First-principles data

amorphous In-Zn-O with In:Zn = 1:1, defect-free by r2SCAN ΔSCF (remark: such values missed their lab check; a learned potential made the glass) → change in the mean binding-energy difference O 1s less Zn 2p (relative to crystalline ZnO, highest of 4 quenched samples) -0.45 eV, 1-standard-deviation spread of the change in the mean oxygen 1s minus zinc 2p binding energy difference over 4 quenched samples 0.06 eV